compound, symmetry, case, theory, remark, result, experiment
tetragonal LaAu2GeSi, No. 107, -, SevenNet-l3i5 (machine-learned potential), -, formation energy from the elements -0.63 eV atom⁻¹, -
NaSnP, P3m1, -, r²SCAN, -, calculated minimum vertical band gap 1.694 eV, -
hexagonal Ir5In, No. 189, -, optB86b-vdW, without LO-TO splitting, highest Γ-point phonon frequency 198 cm⁻¹, -
monoclinic Ba2TcH7, No. 8, -, PBEsol, -, calculated minimum vertical band gap 1.644 eV, -
Sr2CuO2Cl, R-3m, -, r²SCAN, -, formation energy from the elements -2.39 eV atom⁻¹, -
ZrNb2C, Cmmm, -, r²SCAN, -, formation energy from the elements -0.47 eV atom⁻¹, -
tetragonal BaMgAu, No. 129, -, r²SCAN, -, formation energy from the elements -0.59 eV atom⁻¹, -
tetragonal Ag2CdGeS4, No. 82, +0.75% biaxial strain in the (001) plane, r²SCAN, -, V/N 23.1 A^3/atom, -
tetragonal NaBaSb, No. 129, -, PBEsol, -, lowest ω_opt(Γ) (< 0 if imaginary) 52.56 cm⁻¹; lattice thermal conductivity (κ_xx + κ_yy + κ_zz)/3 at room temperature 2.385 W m⁻¹ K⁻¹; basal-plane (⊥ c) lattice thermal conductivity at room temperature 2.655 W m⁻¹ K⁻¹; c-axis phonon thermal conductivity κ_ph at room temperature 1.844 W m⁻¹ K⁻¹; average lattice thermal conductivity of the isotopically pure crystal at room temperature 2.394 W m⁻¹ K⁻¹, -
trigonal Be3PbS3Se, No. 156, -, r2SCAN+SOC, -, V/N 18.9 A^3/atom, -
trigonal ordered Cd1.5Hg0.5MnTe3, No. 156, -, CAM-B3LYP, not the ground state, calculated electronic band gap 3.37 eV, -
monoclinic AsSeBr, No. 11, -, vdW-DF3-opt2, -, polycrystalline shear modulus in the Voigt-Reuss-Hill approximation 11.61 GPa; isotropic Young's modulus in the Voigt–Reuss–Hill (VRH) scheme 29.95 GPa; ν_VRH 0.290, -
rhombohedral ordered Mg0.4Cd0.6S0.6Se0.4, No. 160, -, OFR2, -, calculated minimum vertical band gap 1.142 eV, -
monoclinic ordered In0.5Al0.25Ga0.25P0.75As0.25, No. 8, +1% biaxial strain in the (010) plane, PBEsol, doubtful, low-frequency dielectric constant 13.8, -
rhombohedral LaAuO2, No. 166, -, MACE-MPA-0 (machine-learned potential), -, V/N 19.6 A^3/atom, -
tetragonal ordered Ba0.8Sr0.2O, No. 87, +3.38% shear strain between [110] and [001], MN15, -, calculated electronic band gap 4.95 eV, -
trigonal ordered In2.5Al0.5N2As, No. 156, -, r²SCAN, -, lowest ω_opt(Γ) (< 0 if imaginary) 28.47 cm⁻¹, -
tetragonal Zr3RuCd2, No. 123, -, HSE06, -, calculated electronic band gap 0.00 eV, -
Zn3GaAlO6, R3m, -, r2SCAN+D4, -, calculated electronic band gap 1.92 eV, -
rhombohedral CaSc2SnO6, No. 146, -, HLE16, doubtful, directionally averaged hole effective mass (harmonic mean) 3.784 mₑ, -
orthorhombic SrPbTi2O6, No. 25, -, PBEsol, -, V/N 12.1 A^3/atom, -
monoclinic zirconium(IV) molybdate, No. 15, "+2% uniaxial strain along [100], other dimensions held", PBEsol, -, "lowest ω_opt(Γ) (< 0 if imaginary) 65.42 cm⁻¹; average high-frequency dielectric constant 4.943; n_avg (long-wavelength limit, mean over directions) 2.223", -
Cd3S2Se, Immm, at 1 GPa, HSE06, without LO-TO splitting, highest Γ-point phonon frequency 244 cm⁻¹, -
orthorhombic InAl5P6, No. 21, -, optPBE-vdW, -, directionally averaged hole effective mass (harmonic mean) 0.404 mₑ, -
hexagonal CaCuAl, No. 189, -, HSE06, doubtful: it includes the strain energy of another functional's geometry, formation energy from the elements -0.23 eV atom⁻¹, -
AuIrO2, P63/mmc, on the lattice of AuAlO2, HISS, without LO-TO splitting, highest Γ-point phonon frequency 844 cm⁻¹, -
tetragonal AgGaO2 (silver gallate), No. 122, -1.2% uniaxial strain along [110], optB88-vdW, doubtful: the gap is so narrow that the bands may be crossed or inverted, calculated minimum vertical band gap 0.151 eV, "unstrained AgGaO2 (β, Pna21): band gap 2.1 eV"
tetragonal ordered Sn0.25Ge0.5Si0.25S2, No. 81, on the lattice of SnGe2SiSe8, LAK, -, calculated minimum vertical band gap 3.042 eV, -
triclinic ordered K0.5Na0.5ICl2, No. 2, -, r2SCAN+D4, -, formation energy from the elements -1.29 eV atom⁻¹, -
trigonal BaRhPO6, No. 149, -, HSE06, -, largest local magnetic moment (spin contribution) 1.011 Bohr magnetons, -
tetragonal ordered Mg0.5Cd0.5GeP2, No. 82, -, r2SCAN+rVV10, -, V/N 22.0 A^3/atom, -
trigonal InGaAsBi, No. 156, on the lattice of InGaPBi, AM05, without LO-TO splitting, highest Γ-point phonon frequency 251 cm⁻¹, -